Simulation summary

| formula | space group | case | functional | remark | result |
|---|---|---|---|---|---|
| monoclinic La$_{6}$SbBi$_{3}$As$_{2}$ | #5 | - | PET-OMAD-S (machine-learned potential) | - | speed of sound (shear waves, polycrystal) 1.477 km/s; Θ$_{D}$ (elastic) 154.1 K |
| BiIn$_{2}$SbTe$_{6}$ | - | 2D sheet | r2SCAN meta-GGA | doubtful | ionization energy 5.16 eV |
| monoclinic Al$_{4}$S$_{4}$TeSe | #8 | - | TASK | - | effective mass of electrons 0.74 m₀ |
| trigonal B$_{3}$P$_{2}$As(11-20) surface | #156 | 6.5-Å-thick slab | WC | - | electron affinity (EA) 4.86 eV |
| TaNb2Mo3 | P4/mmm | (110) surface, 4.5 Å film | HSE06 hybrid DFT | - | computed electronic band gap 0.00 eV |
| Ca1 O8 P2 Ti1 | C2/m, #12 | neutral P self-interstitial, simulation box of 36 atoms | DD-r²SCANH | - | computed HOMO-LUMO energy gap ΔE$_{HL}$ 2.886 eV; cell spin magnetic moment 1 μ_B; maximum atom-resolved spin moment 0.765 μ_B |
| rhombohedral Mg$_{2}$Zn$_{3}$S$_{2}$Te$_{3}$ | #160 | - | SevenNet-l3i5 (machine-learned potential) | - | K$_{0}$ 46 GPa |
| hexagonal BaAgSi(11-20) surface | #194 | 10.9-Å-thick slab | HSE06 hybrid DFT | doubtful: it includes the strain energy of another functional's geometry | γ$_{surf}$ 0.74 J m⁻² |
| tetragonal Zr$_{3}$NbPd$_{2}$ | #123 | - | DFT-LDA | - | electronic density of states near the Fermi level (within about 0.2 eV) 1.150 states/eV per atom |
| tetragonal CaPdAuAg(100) surface | #119 | 8.3-Å-thick slab | HISS | - | computed electronic band gap 0.00 eV |
| monoclinic Ba$_{2}$YInAg$_{2}$S$_{2}$Se$_{4}$ | #12 | - | MS0 | - | effective mass of electrons 0.26 m₀ |
| tetragonal Sc$_{4}$Au$_{3}$Cu | #123 | - | PET-OMat-S (machine-learned potential) | - | mean atomic volume 19.1 Å3/atom |
| tetragonal Li$_{2}$AuSn$_{2}$(001) surface | #141 | 4.9-Å-thick slab | PBEsol+D3 | doubtful | electronic density of states near the Fermi level (within about 0.2 eV) 0.611 states/eV per atom |
| monoclinic Co$_{3}$Cu$_{2}$ | #8 | - | BEEF-vdW | - | electronic density of states near the Fermi level (within about 0.4 eV) 1.033 states/eV per atom; degree of spin polarisation around E$_{F}$ -68.42 %; maximum atom-resolved spin moment 1.639 μ_B |
| monoclinic Ca$_{4}$CdAu$_{3}$Zn$_{8}$ | #8 | - | GGA-PBEsol | - | electronic density of states near the Fermi level (within about 0.4 eV) 0.510 states/eV per atom; excess enthalpy over a mechanical mixture of Cmcm CaAuZn$_{2}$ and Cmcm CaCdZn$_{2}$ 7.196 meV per atom |
| cubic VPdNi$_{4}$ | #216 | - | HISS | - | electronic density of states near the Fermi level (within about 0.4 eV) 0.534 states/eV per atom |
| trigonal Pb$_{2}$SnSTe$_{2}$ | #164 | - | r2SCAN meta-GGA | - | effective mass of electrons 0.15 m₀ |
| CoTeMoO$_{6}$ | - | neutral cobalt-site vacancy in a sheet, 36-atom simulation cell | r²SCAN+rVV10 | not the ground state | cell spin magnetic moment 11 μ_B; maximum atom-resolved spin moment 2.950 μ_B |
| In2Te5 | C2/m | sheet, 1 layer | mTASK | - | ionization energy 5.16 eV |
| Ba3Li2ZnCd3Ga6 | C2 | - | PET-OMAD-S (machine-learned potential) | - | K$_{0}$ 37 GPa |
| rhombohedral SrPtO$_{3}$(11-20) surface | #148 | 11.1-Å-thick slab | MS1 | - | ionization energy 4.48 eV |
| Ag8In | I4/mmm | (100) surface, 13.0 Å film | HSEsol | doubtful | work function Φ 4.14 eV |
| rhombohedral InCrO$_{3}$(0001) surface | #148 | 9.4-Å-thick slab | r²SCAN+rVV10 | - | ionization energy 4.59 eV |
| FrBe2BO3F2 | R32 | neutral O vacancy, 36-atom cell | GGA-PBEsol | doubtful: the cell isn't fully relaxed | computed widest DOS gap near the Fermi level E$_{F}$ 3.644 eV; computed HOMO-LUMO energy gap ΔE$_{HL}$ 3.644 eV |
| tetragonal Fe$_{2}$PtPdNi$_{8}$ | #123 | - | GGA-PBEsol | - | electronic density of states near the Fermi level (within about 0.4 eV) 1.038 states/eV per atom; degree of spin polarisation around E$_{F}$ -44.58 %; maximum atom-resolved spin moment 2.869 μ_B |
| kesterite CZTS | - | copper-site sodium (site 2 of 2), 1 in every 8 substituted | r2SCAN meta-GGA | - | cell parameter a 5.481 Å; lattice constant c 10.84 Å; average of the 4 shortest interatomic distances from the doping site 2.572 Å; atomic volume change ΔΩ/Ω$_{0}$ 2.685 % |
| orthorhombic Zr$_{3}$SiO | #63 | - | HSE06 hybrid DFT | - | electronic density of states near the Fermi level (within about 0.2 eV) 0.269 states/eV per atom |
| orthorhombic Zr$_{3}$N$_{2}$ | #71 | neutral zirconium-site vacancy (site 1 of 2), 35-atom simulation cell | MGGAC | - | electronic density of states near the Fermi level (within about 0.4 eV) 0.422 states/eV per atom |
| rhombohedral K$_{2}$MnGeF$_{6}$ | #148 | germanium-site indium, 1 in every 4 substituted | optPBE-vdW | - | cell spin magnetic moment 19 μ_B; maximum atom-resolved spin moment 4.512 μ_B |
| CdSn2S3 | Imm2 | sheet, 1 layer | N12-SX | doubtful: this k-mesh is coarse for a metal | electron affinity (EA) 2.90 eV |
| CaInClBr2 | Cmcm | neutral Br vacancy, 30-atom cell | rVV10 | - | cell spin magnetic moment 1 μ_B; maximum atom-resolved spin moment 0.101 μ_B |
| monoclinic CoAsO$_{4}$ | #12 | 2D sheet, 1-layer slab | rVV10 | - | computed minimum vertical band gap 1.319 eV |